1. gas-phase reaction SiCp(NMe2)3 → SiCp(NMe2)2 + NMe2: ωB97M-V//PBE0-D3(BJ) (remark: not checked against measurements) DH_298 (bond dissociation enthalpy) 411.5 kJ/mol, reaction Gibbs free energy at 298 K and 1 bar 348 kJ/mol, reaction Gibbs free energy at 500 K and 1 bar 305 kJ/mol, reaction Gibbs free energy at 700 K and 1 bar 262 kJ/mol
2. gas-phase reaction TiCl4(CO) → TiCl4 + CO: CCSD(T)//PBE0-D3(BJ) (remark: not checked against measurements) DH_298 (bond dissociation enthalpy) -3.5 kJ/mol
3. gas-phase reaction SiHF3 → SiF3 + H: CCSD(T)//PBE0-D3(BJ) DH_298 (bond dissociation enthalpy) 422.7 kJ/mol
4. gas-phase reaction GeMe3(CH2tBu) → GeMe3 + CH2tBu: PBE0-D3(BJ) DH_298 (bond dissociation enthalpy) 310.5 kJ/mol, ΔS(298 K, 1 bar) for the reaction 200 J/(mol K)